Simulation summary

- orthorhombic beryllium silicon nitride (Pna21, No. 33): the RPA on formation and cohesion (on r²SCAN's orbitals) ΔEf^RPA -1.36 eV/atom, RPA atomization energy per atom 5.66 eV/atom